hexagonal La2O3 [P-3m1], Si on La's site next to interstitial H, charge +2, C1 but nearly Cs symmetry / PBEsol at r²SCAN's lattice (remark: may depend on the cell's size and k-points) / H–O bond length at the defect 1.003 angstrom / H···A distance (A = nearest acceptor faced by the defect H, here O) 1.8 angstrom / average distance between the defect Si atom and 4 neighboring O atoms 1.666 angstrom
tetragonal SrTiO₃, Al_Ti-Hᵢ associate, q = 0, point group C1, approximately Cs / RPBE at r²SCAN's lattice (remark: the perfect host has unstable modes in r2SCAN) / H–O bond length at the defect 0.977 angstrom / H···A distance (A = nearest acceptor faced by the defect H, here O) 1.902 angstrom / average distance between the defect Al atom and 6 neighboring O atoms 1.919 angstrom